| formula | space group | functional | result |
|---|---|---|---|
| orthorhombic Mg5Rh6Si | Cmmm | r2SCAN | Rh 4d partial density of states at the Fermi level per eV per Rh atom 0.44; Si 3p partial density of states at the Fermi level per eV per Si atom 0.27 |
| hexagonal Sb3Sr5 | P63/mcm | r²SCAN+rVV10 | magnetization 0.039 T; P(E_F) 13 % |